Calculated properties

According to PET-OMAD-S (machine-learned potential), delafossite ScCuO2 (R-3m) has an elastic constant C44 of 7.49 GPa and a Poisson's ratio (Hill average) of 0.394. According to PET-OMAD-S (machine-learned potential), CuIrMg4 (I422, No. 97) has an elastic constant C44 of 35.81 GPa, a Poisson's ratio (Hill average) of 0.302, a longitudinal speed of sound in a polycrystal of 4.491 km/s, a transverse speed of sound in a polycrystal of 2.391 km/s and an elastic Debye temperature of 304.6 K. At the MACE-MPA-0 (machine-learned potential) level, NbB3 (R-3m, No. 166) shows an elastic constant C44 of 185.4 GPa, a Poisson's ratio (Hill average) of 0.193, a longitudinal speed of sound in a polycrystal of 9.028 km/s, a transverse speed of sound in a polycrystal of 5.569 km/s and an elastic Debye temperature of 850.5 K. At the LDA level, PtN2O2 (R-3m, No. 166) (remark: doubtful: it relaxed to a cell whose proportions differ from the given one's by over 8%) shows an elastic constant C44 of -0.82 GPa. At the Stillinger-Weber (force field) level, Zn4CdSe4Te (R3m, No. 160) shows an elastic constant C44 of 22.73 GPa, a Poisson's ratio (Hill average) of 0.314, a longitudinal speed of sound in a polycrystal of 4.413 km/s, a transverse speed of sound in a polycrystal of 2.297 km/s and an elastic Debye temperature of 262.5 K. At the PET-OMat-S (machine-learned potential) level, In3P2Sb (I-4m2, No. 119) shows an elastic constant C44 of 31.75 GPa, a Poisson's ratio (Hill average) of 0.288, a Vickers hardness (empirical estimate) of 3.620 GPa, a longitudinal speed of sound in a polycrystal of 4.035 km/s, a transverse speed of sound in a polycrystal of 2.203 km/s and an elastic Debye temperature of 236.5 K. According to MACE-MPA-0 (machine-learned potential), LaLuScCu3 (I4/mmm) has an elastic constant C44 of 30.55 GPa, a Poisson's ratio (Hill average) of 0.292, a longitudinal speed of sound in a polycrystal of 3.930 km/s, a transverse speed of sound in a polycrystal of 2.128 km/s and an elastic Debye temperature of 258.9 K. At the r2SCAN level, InAlPBi (P-4m2, No. 115) shows an elastic constant C44 of 33.58 GPa, a Poisson's ratio (Hill average) of 0.288, a longitudinal speed of sound in a polycrystal of 4.047 km/s, a transverse speed of sound in a polycrystal of 2.208 km/s and an elastic Debye temperature of 240.0 K.